Simulation summary

TaNbO5 in Cm, No. 8 by PET-OMat-S (machine-learned potential) → elastic Debye temperature 285.6 K
Ta4Re2MoIr in Pmmm, No. 47 by PET-OMAD-S (machine-learned potential) → elastic Debye temperature 326.0 K
CsRbCd2SbAs in Imm2, No. 44 by r²SCAN → elastic Debye temperature 149.1 K
BaBePH in P3m1, No. 156 by rVV10+SOC → elastic Debye temperature 399.3 K